Compound	System	Method	Remark	Stable charge across the gap of Si0.75Ge0.25 [e]
Ge on Si's site near the interface of SiO2 on Si0.75Ge0.25(001) strained to Si	1.8 Å from interface 2 in a-SiO₂, coordinated by 4 O	r2SCAN meta-GGA	one site in one model; shallow levels aren't counted	0.00